Simulation summary

At the r²SCAN level, BaRh3Ge2 (P6/mmm, #191) shows a V/N of 18.3 Å^3/atom.

According to rev-vdW-DF2, Ge6SnSe8 (R-3, #148) (remark: doubtful: the gap is so narrow that the bands may be inverted) has a me* of 0.78 mₑ.

According to HSE, ordered Sr0.5Ca1.5VO4 (Amm2, #38) has a largest local magnetic moment (spin contribution) of 1.046 Bohr magnetons.

At the r²SCAN+D3(BJ) level, C4H5IN2O (P-1, #2) (-4.5% (010) biaxial strain, out-of-plane dimension fixed) shows a mh* (harmonic average over directions) of 2.629 mₑ, an elastic strain energy of 5.852 meV atom⁻¹ and a mean biaxial stress (tension positive) of -2.067 GPa.

At the rev-vdW-DF2 level, ordered SnW0.5Mo0.5Te4 (P3m1, #156) shows a V/N of 27.7 Å^3/atom.

At the PET-MAD-S 1.6+D3(BJ) (machine-learned potential) level, ordered Mg0.1Cd0.3Zn0.6S (Pm, #6) shows a min. optical phonon freq. at Γ (imag. as negative) of 32.17 cm⁻¹.

At the WC level, antimony pentoxide (Pbam, #55) (remark: doubtful: it includes the strain energy of another functional's geometry) shows an energy difference ΔE with respect to the C2/c phase of 70.34 meV atom⁻¹.

According to r²SCAN+rVV10, Co3Pd2Fe3 (P3m1, #156) has an E_form of 0.06 eV per atom.